Simulation summary

Task: estimate the RPBE ΔSCF on r²SCAN+rVV10 geometries result for a surface Pt atom (bonded to 9 Pt, and to Ru of the adsorbate; 0.8 Å below the adsorbate-free surface's top heavy atom) beside the adsorbed product of the step RuCp2 → C10H9Ru* + H* (RuCp2 dissociates at a C-H bond of a ring) on Pt(111) slab with a p(2×2) array of O adatoms in threefold fcc positions (¼ monolayer) (surface coverage 0.94 nm⁻²) (remark: its lab check passed, but had no case like this; the program warned about the relaxation's electronic state; the product may have lower forms).
Answer: BE(Pt 4f7/2) relative to the Fermi edge with single-line experimental calibration 70.81 eV and Pt 4f7/2 binding energy shift relative to the substrate peak -0.25 eV